DFT results

1. reaction Ru(EtCp)(dmpd)* → Ru(EtCp)* + dmpd* on Ru(0001) precovered with 5.0 H per nm², 1.59 nm² cell, dmpd: 2,4-dimethylpentadienyl: harmonic transition-state theory on rev-vdW-DF2 (remark: this method missed its lab check on clean surfaces' barriers; the search may have missed a lower arrangement of the layer; any barrier to entering the layer is left out; DFT didn't follow the whole path; may be too fast, as any rise to the separated fragments isn't counted) log10 of the reactive uptake coefficient at 300 °C, excluding site blocking by the layer 0.0
2. HCOOH* → CHOH* + O* on Mo(110) already carrying 5.3 × 10¹⁴ Br adatoms/cm², slab cell with a surface area of 1.12 nm²: harmonic transition-state theory on r2SCAN+rVV10//rev-vdW-DF2 (remark: the same calculation in rev-vdW-DF2 missed its lab check on clean surfaces' barriers; the barrier may be too high, as the path starts above the reactants' lowest state; any barrier to entering the layer is left out) log10 of the reactive uptake coefficient at 300 °C, excluding site blocking by the layer 0.0
3. reaction Rh(EtCp)(chd)* → Rh(cyclo[C(CHCH3)CHCHCHCH])(chd)* + H* on Rh(111) precovered with 10.2 H per nm², 1.57 nm² cell, chd: 1,3-cyclohexadiene: harmonic transition-state theory on RPBE//rev-vdW-DF2 (remark: any barrier to entering the layer is left out; may be too fast, as any rise to the separated fragments isn't counted) log10 of the reactive uptake coefficient at 300 °C, excluding site blocking by the layer -15.8